When As substituting for S in Mg4SSe3 [Pm] (1 in 4) is calculated with vdW-DF-C09 (remark: doubtful: it includes the strain energy of another functional's geometry), the ΔE_sub is 3.68 eV.
We ran GGA-PBE on a slab cut parallel to the (001) plane of CTi (thickness ≈ 13 Å, Zr substituted for the outermost Ti) and found that its workfunction is 3.56 eV.
We ran PBE+D3 on a freestanding sheet of As₂Se₃ [C2/m, no. 12] (1 ML) and found that its electron effective mass is 0.12 m₀.
We ran GGA-PBE on a freestanding sheet of MoSe₄Ta and found that its workfunction is 5.40 eV.
We ran SevenNet-0 (machine-learned potential) on ordered Zn₀.₅Cd₀.₅TiO₃ [R3, no. 146] and found that its bulk modulus is 153 GPa.
When the (110) surface of zinc-blende AlAs [F-43m] (12.2 Å film) is calculated with PET-MAD-S 1.6 (machine-learned potential), the surface formation energy is 0.85 J m-2.
We ran GGA-PBEsol on ZrCoNiSi2 [I-4m2] and found that its formation energy is -0.87 eV per atom.
We ran GGA-PBEsol on the (010) surface of WSiGe [Pmmn] (4.0 Å film) (remark: doubtful: it includes the strain energy of another functional's geometry) and found that its surface formation energy is 2.12 J m-2.
We ran GGA-PBEsol on a neutral Al-on-Ga antisite (site 1 of 2) in Ga2Al3As5 [P1] (30-atom cell, from the pure elements) and found that its formation energy E_f is -0.25 eV.
When the (11-20) facet of C₂HfNb [P-6m2, no. 187] (8.0 Å thin film) is calculated with GGA-PBE, the calculated Eg is 0.00 eV.
We ran LAK on N substituting for C (site 8 of 8) in SiC4 [R3m] (1 in 32) (remark: doubtful) and found that its net spin magnetic moment per cell is 0.125 μ_B and its maximum atom-resolved spin moment is 0.005 μ_B.
We ran HSE on a sheet of Pb2Ge6S3Se5 and found that its electron affinity (EA) is 3.68 eV.
When S substituting for N (site 1 of 2) in beta-Ge3N4 [P63/m] (1 in 16) is calculated with HSEsol, the calculated maximum gap around the Fermi energy is 2.187 eV and the calculated energy of the lowest unoccupied state relative to the highest occupied state is 0.000 eV.
When neutral Va_Be in BeMg₂S₂Se [P3m1, no. 156] (supercell of 24 atoms) is calculated with r²SCAN, the net spin magnetic moment per cell is 2 μ_B and the maximum atom-resolved spin moment is 0.393 μ_B.
When Ru substituting for Os in A15 Mo3Os [Pm-3n] (1 in 8) is calculated with r2SCAN+rVV10 (remark: doubtful: it includes the strain energy of another functional's geometry), the ΔE_sub is 0.16 eV.
We ran PBEsol+D3(BJ) on a sheet of Mg2BrCl3 [C2/m] (2 layers) and found that its ionization potential (IP) is 8.14 eV.